{"formula": "elemental silicon (Si)", "case": "As(Si)-As(Si) complex, M_tot = 1 μ_B at q = +1, M_tot = 0 μ_B at q = 0", "xc": "DFT (r2SCAN)", "remark": "it has rearranged away from the named sites; the pair isn't bound at some charges", "mass-weighted displacement ΔQ between the charge states (+1/0) [amu^½ Å]": 7.52, "largest displacement of an atom between the charge states (+1/0) [Å]": 0.81}
{"formula": "monoclinic HfO2", "sg": "P21/c", "case": "Sr on Hf's site next to interstitial Li, net spin 1 μB at charge 0 and 0 μB at charge -1, in a metastable form at charge -1", "xc": "DD-r²SCAN", "remark": "one charge is never the lowest (negative U)", "mass-weighted displacement ΔQ between the charge states (0/-1) [amu^½ Å]": 4.60, "largest displacement of an atom between the charge states (0/-1) [Å]": 0.34}
{"formula": "theta-aluminum(III) oxide", "case": "point defect v(Al), aluminum site having 4 oxygen neighbours, mean distance 1.77 Å, excess of spin-up over spin-down worth 2 μB at charge +1 and 3 μB at charge 0", "xc": "hybrid DFT (HSE06)", "remark": "the spin is unsure", "mass-weighted displacement ΔQ between the charge states (+1/0) [amu^½ Å]": 5.86, "largest displacement of an atom between the charge states (+1/0) [Å]": 0.93}
{"formula": "c-BN", "case": "substitutional Zn on the B site, net spin 1 μB at charge 0 and 0 μB at charge -1", "xc": "DD-r²SCAN", "mass-weighted displacement ΔQ between the charge states (0/-1) [amu^½ Å]": 0.52, "largest displacement of an atom between the charge states (0/-1) [Å]": 0.05}
{"formula": "4H-carborundum", "case": "v(Si)-B(C) complex, hk pair with h on the Si sublattice and k on the C sublattice, net magnetic moment 0 μB when the charge is +3 and 1 μB when it is +2", "xc": "HISS", "remark": "it has rearranged away from the named sites; the spin is unsure; may be a broken-symmetry spin state; one charge is never the lowest (negative U)", "mass-weighted displacement ΔQ between the charge states (+3/+2) [amu^½ Å]": 0.97, "largest displacement of an atom between the charge states (+3/+2) [Å]": 0.14}